First-principles data

Within rev-vdW-DF2, Mo(321) bearing an acac adlayer (1.67 nm² cell, acac: acetylacetonate) (remark: not checked against measurements) is found to have a mean energy of formation per adspecies at a surface density of 0.6 nm⁻², relative to CH4(g), H2O(g) and H2(g) of 1.88 eV, a mean energy of formation per adspecies at a surface density of 1.2 nm⁻², relative to CH4(g), H2O(g) and H2(g) of 1.88 eV, a mean energy of formation per adspecies at a surface density of 1.8 nm⁻², relative to CH4(g), H2O(g) and H2(g) of 1.91 eV, a mean energy of formation per adspecies at a surface density of 2.4 nm⁻², relative to CH4(g), H2O(g) and H2(g) of 1.95 eV, a mean energy of formation per adspecies at a surface density of 3.0 nm⁻², relative to CH4(g), H2O(g) and H2(g) of 2.41 eV and a mean energy of formation per adspecies at a surface density of 3.6 nm⁻², relative to CH4(g), H2O(g) and H2(g) of 2.66 eV. atomic P overlayer on the Si-terminated (112) plane of MoSi2 with tetragonal crystal structure (lateral cell area: 1.24 nm²) was studied in optB88-vdW//rev-vdW-DF2 (remark: not checked against measurements), where its adsorbate formation energy averaged over the layer, 0.8 nm⁻², with chemical potentials set by PH3(g) and H2(g) equals -1.10 eV, its adsorbate formation energy averaged over the layer, 2.4 nm⁻², with chemical potentials set by PH3(g) and H2(g) equals -1.13 eV and its adsorbate formation energy averaged over the layer, 4.8 nm⁻², with chemical potentials set by PH3(g) and H2(g) equals -0.86 eV. a layer of Ru adatoms on the Ru(0001) surface (lateral cell area: 1.02 nm²) was studied in optB88-vdW//rev-vdW-DF2 (remark: not checked against measurements), where its E_form per adsorbate (mean, 1.0 nm⁻², μ_Ru = bulk Ru) equals 1.26 eV and its E_form per adsorbate (mean, 15.7 nm⁻², μ_Ru = bulk Ru) equals 0.00 eV.